Computed values

RPA@PBEsol predicts that Ti3MnCr4 (Im-3m) (remark: doubtful: it includes the strain energy of another functional's geometry) has a formation energy of 0.11 eV/atom.
DFT (PBEsol) predicts that rhombohedral InBi2ScO6 (R3, No. 146) has a formation energy of -1.93 eV/atom.
AM05 gives monoclinic CuZnMgSrSi2 (C2/m, No. 12) (remark: doubtful: it includes the strain energy of another functional's geometry) a formation energy of -0.27 eV/atom.
rVV10 predicts that a sheet of hexagonal platinum ditelluride (P6_3mc, No. 186) (layer count 1) has a formation energy of -0.18 eV/atom.
MS1 predicts that monoclinic BiSnSe3 (P2_1/m, No. 11) (remark: doubtful: it includes the strain energy of another functional's geometry) has a formation energy of -0.28 eV/atom.
PET-OMat-S (machine-learned potential) gives orthorhombic Zn2Mg5Ca (Immm, No. 71) (remark: doubtful: it relaxed to a cell whose proportions differ from the given one's by over 8%) a formation energy of -0.11 eV/atom.
r2SCAN meta-GGA gives orthorhombic Ag2GeS2Se (Cmc2_1, No. 36) a formation energy of -0.28 eV/atom.
SevenNet-0 (machine-learned potential) predicts that tetragonal YLaBa8O10 (P4, No. 75) has a formation energy of -2.67 eV/atom.
HSE06 hybrid DFT predicts that tetragonal Bi3Ba4Li4Sb (I4mm, No. 107) has a formation energy of -1.03 eV/atom.
DFT (PBEsol) gives tetragonal Pt2MoNb5 (P-4m2, No. 115) a formation energy of -0.37 eV/atom.
OFR2 predicts that Ba4SiGe (R-3m) (remark: doubtful: it includes the strain energy of another functional's geometry) has a formation energy of -0.46 eV/atom.
r2SCAN meta-GGA gives Ni2Fe2Co2Pd (Pm) (remark: doubtful: it includes the strain energy of another functional's geometry) a formation energy of 0.04 eV/atom.
r2SCAN meta-GGA predicts that hexagonal Pb3ZnCa5 (P6_3/mcm, No. 193) has a formation energy of -0.59 eV/atom.
DFT (PBEsol) gives IrRu3O8 (Immm) a formation energy of -1.07 eV/atom.
HSE06 hybrid DFT predicts that tetragonal GaFeHf4 (P4/mcc, No. 124) (remark: doubtful: it includes the strain energy of another functional's geometry) has a formation energy of -0.08 eV/atom.
DFT-LDA predicts that tetragonal Cr2As (P4/nmm, No. 129) (remark: doubtful: it includes the strain energy of another functional's geometry) has a formation energy of -0.04 eV/atom.